First-principles data

## bismuth solute at the Σ9 (114)[1-10] coincidence-site-lattice symmetric tilt boundary in bcc molybdenum, one solute atom per 0.84 nm²
DFT-r2SCAN results
remark: not checked against measurements
solute segregation energy at the fracture surface, lowest-energy site of both surfaces, relative to a substitutional site in bulk Mo (negative means attraction to the surface): -4.92 eV